Computed values

| Crystal | Symmetry | Method | (ρλ)_max (worst transport axis) [×10⁻¹⁶ Ω m²] |
|---|---|---|---|
| Nb14WGa | P4/mmm | r2SCAN | 7.84 |
| LaPd$_{5}$ScSi$_{2}$ | P4/mmm, no. 123 | r2SCAN | 26.5 |